Calculated properties

* wurtzite GaN (P63mc), Mn on Ga's site next to interstitial H, charge +1, spin 2, about Cs symmetry, nucleus: Ga with 4 N at 1.91 to 1.99 Å and 1 Mn at 2.72 Å, 2.72 Å from the atom with the most spin, mean of 2 alike: PBEsol on HSE06 geometries quadrupole coupling eQVzz/h of ⁶⁹Ga -19.9 MHz, net spin on the atom (in its Voronoi cell) 0.011 electrons
* beta-Ga2O3 (C2/m), Be on Ga's site next to In on Ga's site, charge +1, spin 1, on the Ga site with 4 O at a mean 1.84 Å and the Ga site with 6 O at a mean 2.00 Å, about C1 symmetry, nucleus: Ga with 6 O at 1.91 to 2.16 Å, 2.16 Å from the atom with the most spin: DD-PBE0 on HSE06 geometries quadrupole coupling eQVzz/h of ⁶⁹Ga 22.1 MHz, net spin on the atom (in its Voronoi cell) -0.006 electrons